First-principles data

| Crystal | Space group | System | Method | Remark | Result | measured |
|---|---|---|---|---|---|---|
| V6O13 | C2/m | - | r²SCAN+U | - | shear modulus 74 GPa; Young's modulus 194 GPa | - |
| Y4Se5S | C2/m | (0 0 1) surface plane | r²SCAN+rVV10 | - | surface energy 0.58 J/m2 | - |
| stannite-type Cu2MgSnS4 | - | - | HSE06 | - | volume 20.9 Å³/atom | - |
| Ga3AlP4 | P-43m | - | r²SCAN+rVV10 | - | formation energy -0.56 eV/atom | - |
| YNb2O6 | C2/m | - | r2SCAN | - | magnetic moment 0.00 μB/atom | - |
| VO | Pmmn | - | r²SCAN+U | - | energy of a vacancy of O in a face 5.44 eV | - |
| BeCdSi2As4 | I-4 | - | r2SCAN | - | bulk modulus 75 GPa | - |
| Hf2Pt3 | I4/mmm | - | r2SCAN | - | density 17.76 g/cm³; energy above competing phases 15 meV/atom; cohesive energy 7.14 eV/atom; states at Fermi level 0.40 per eV per atom | - |
| Hf9Mo4Co | P63/mmc | - | r²SCAN+rVV10 | - | bulk modulus 152 GPa | - |
| ZrSi2-type HfSi2 | - | - | r2SCAN | - | shear modulus 102 GPa; Young's modulus 244 GPa | - |
| EuIrIn2 | Cmcm | - | r2SCAN | - | largest atomic moment 6.73 μB; magnetisation 0.87 T; size of the spin polarisation at Fermi level 42 %; lead of parallel spins over the best other order 5 meV per magnetic atom | - |
| CaHo2O4 | Fd-3m | - | HSE06 | - | static dielectric constant 12.8 | - |
| SmNiGa4 | Cmcm | (1 1 2) surface plane | r2SCAN | - | adsorption energy of whole N2 in r2SCAN -0.62 eV | - |
| A15 Nb | - | (1 1 0) surface plane | r2SCAN | - | surface energy 2.21 J/m2 | Nb (Im-3m): mean surface energy 2.1 J/m² (high temperature, near melting point) |
| rocksalt CrN | Fm-3m | nitrogen self-interstitial | r2SCAN | - | binding energy of one added N atom -3.87 eV; volume that one added N atom takes up 10.0 Å³; change of the cell's net moment with one N atom added 0.80 μB | - |
| Nb6Ni6Zn | R-3m | - | r2SCAN | - | bulk modulus 204 GPa | - |
| K2Zn5As4 | Cmcm | (1 0 0) surface plane | RPBE | relaxed again to a volume 11% larger than its try's | adsorption energy of O by RPBE 0.80 eV; adsorption energy of CO by RPBE -0.11 eV; adsorption energy of O less that of CO by RPBE 0.91 eV | - |
| HfNbC | Pmn21 | - | r2SCAN | - | surface energy of the lowest termination of the easiest face at the C-rich limit 2.50 J/m²; work function of the lowest termination of the easiest face at the C-rich limit 4.04 eV | - |
| CaMgPt2P2 | Pmc21 | - | r2SCAN | - | formation energy -1.08 eV/atom | - |
| HfTe4 | P21/m | - | r²SCAN+rVV10 | - | volume 33.2 Å³/atom | - |
| PtSe2 | R-3m | - | r²SCAN+rVV10 | - | formation energy -0.43 eV/atom | - |
| CaAlGe2 | P-3m1 | - | r2SCAN | - | bulk modulus 60 GPa | - |
| LaHfSbO6 | P312 | - | r2SCAN | - | formation energy -2.96 eV/atom | - |
| Pb4TeBr6 | Cm | - | the study of doping limits (r²SCAN+rVV10, against HSE06's band edges) | - | p-type doping limit above the valence-band top 1.30 eV; n-type doping limit below the conduction-band bottom 0.77 eV | - |